| Formula | Space group | System | Functional | Remark | Result |
|---|---|---|---|---|---|
| trisilver tetroxide (Ag3O4) | - | (010) film, about 9 Å thick, with sulfur in place of the outermost oxygen | BLYP | - | density of states N(E) averaged over approximately E_F ± 0.2 eV 0.385 states/eV per atom |
| Al3Ca3NiSi2 | P-62m, hexagonal | - | SCAN+rVV10 | doubtful | density of states N(E) averaged over approximately E_F ± 0.2 eV 0.435 states/eV per atom |
| CaIr2SiGe | I4mm | (100) surface, 6.2 Å film | v2-sregTM | - | density of states N(E) averaged over approximately E_F ± 0.2 eV 0.610 states/eV per atom |
| NbVMn2 | P4/mmm | - | vdW-DF2 | - | density of states N(E) averaged over approximately E_F ± 0.2 eV 0.403 states/eV per atom |
| Ga3MgPt3 | R-3, rhombohedral | (0001)-oriented surface, 11.5 Å thick film | r2SCAN+SOC | doubtful | density of states N(E) averaged over approximately E_F ± 0.2 eV 0.297 states/eV per atom |
| NbTe6Zr2 | C2/m, monoclinic | sheet, 1-layer-thick film | r2SCAN+D3(BJ) | - | density of states N(E) averaged over approximately E_F ± 0.2 eV 0.483 states/eV per atom |
| BaGe3Pd | - | (100) film, with a thickness of about 9 Å | r2SCAN | doubtful | density of states N(E) averaged over approximately E_F ± 0.2 eV 0.363 states/eV per atom |
| Co2Cu5 | C2/m, monoclinic | (0 0 1)-oriented surface, 7.6 Å thick film | r2SCAN+rVV10 | - | density of states N(E) averaged over approximately E_F ± 0.2 eV 0.542 states/eV per atom; spin polarization P close to the Fermi level -44.29 %; highest spin moment of any atom 2.061 μB |
| Co5Ni2Rh | Pmmn, orthorhombic | (1 0 0)-oriented surface, 10.1 Å thick film | HSE06 | doubtful: the cells may be in different spin or electronic states, so their differences needn't come from the stated change | density of states N(E) averaged over approximately E_F ± 0.2 eV 0.208 states/eV per atom; spin polarization P close to the Fermi level -8.24 %; highest spin moment of any atom 2.216 μB |
| B6ScV2 | P6/mmm, hexagonal | (10-10)-oriented surface, 13.6 Å thick film | MVS | - | density of states N(E) averaged over approximately E_F ± 0.2 eV 0.261 states/eV per atom |
| PPdSr | P6_3/mmc, hexagonal | (11-20)-oriented surface, 10.2 Å thick film | r2SCAN+SOC | - | density of states N(E) averaged over approximately E_F ± 0.2 eV 0.690 states/eV per atom |
| AgSbSe3 | C2/m | (100) surface, 13.6 Å film | r2SCAN | - | density of states N(E) averaged over approximately E_F ± 0.2 eV 0.537 states/eV per atom |